Simulation summary

According to r2SCAN meta-GGA, the (0001) surface of Ni$_{2}$Ga$_{3}$Ge (R3m) (nonmagnetic calculation) has a surface energy of 1.10 J/m2.

At the r2SCAN+rVV10 level, the (2$\bar{1}$$\bar{1}$2) surface of Pb$_{2}$CdBr$_{6}$ (P$\bar{3}$) shows a surface energy of 0.26 J/m2.

At the r2SCAN meta-GGA level, Ti$_{2}$Ni$_{3}$Cu$_{3}$ (Pmm2) shows a theoretical band gap of 0.00 eV.

According to r2SCAN meta-GGA, La$_{2}$WN$_{3}$ (C2/m) has a volume of 15.6 Å³/atom.

At the r2SCAN meta-GGA level, Li$_{3}$LaP$_{2}$ (P$\bar{3}$m1) shows a bulk modulus of 59 GPa.

According to r2SCAN meta-GGA, the Co$_\text{i}$ defect in Hf$_{2}$B$_{3}$ (Cmcm) (remark: with one B atom pushed out of its site) has a volume that one added Co atom takes up of 16.6 Å³.

According to r2SCAN meta-GGA, Fe3Co5 (Cmmm) has a surface energy of the lowest termination of the easiest face of 2.35 J/m² and a work function of the lowest termination of the easiest face of 4.75 eV.

At the r2SCAN+rVV10 level, tetradymite (Bi$_{2}$Te$_{2}$S) (R$\bar{3}$m) shows a bulk modulus of 30 GPa.

According to r2SCAN meta-GGA, Y2Sc6O (I4/mmm) (remark: the magnetic order is undecided) has a net moment of 0.00 μB/atom.

According to G0W0 with the Bethe-Salpeter equation (from r2SCAN), Ti$_{2}$SnO$_{6}$ (P4$_{2}$/mnm) has a theoretical optical gap by G0W0 and the Bethe-Salpeter equation of 3.07 eV, an energy of the lowest direct exciton by G0W0 and the Bethe-Salpeter equation of 3.07 eV and a theoretical binding energy of the exciton that the optical gap counts of 0.31 eV.

At the r2SCAN meta-GGA level, the (10$\bar{1}$1) surface of MAX-phase Mo$_{2}$GaC shows a surface energy of 1.95 J/m2.

At the r2SCAN meta-GGA level, YCuAs2 (P4/nmm) shows a net moment of 0.00 μB/atom.

According to r2SCAN meta-GGA, Cs$_{8}$Cd$_{7}$In$_{8}$ReF$_{48}$ (Cm) has a shear modulus of 17 GPa and a Young's modulus of 43 GPa.

According to HSE06 hybrid DFT, Cs$_{2}$MnS$_{2}$ (Ibam) has a theoretical least direct gap of 3.61 eV and a theoretical band gap with spin-orbit coupling of 3.40 eV.

At the r2SCAN meta-GGA level, Bi$_{2}$InO$_{4}$F (P2/m) shows a shear modulus of 23 GPa and a Young's modulus of 65 GPa.

At the r2SCAN+rVV10 level, SrAg$_{2}$SiSe$_{4}$ (I$\bar{4}$2m) shows a net moment of 0.00 μB/atom.